Computed values

crystal & case & theory & remark & energy of adsorption (negative = exothermic) [eV] \\
\hline
SiH4 adsorbed on Mo(110) precovered with 1.7 acac per nm² & 1.75 nm² cell, acac: acetylacetonate & rev-vdW-DF2 & this method missed its lab check on clean surfaces; the layer rearranges into a higher form than its reference, and a lower one may exist; an adsorbed state may be short-lived; it may split as it lands; the search may have missed a lower arrangement of the layer & -2.29 \\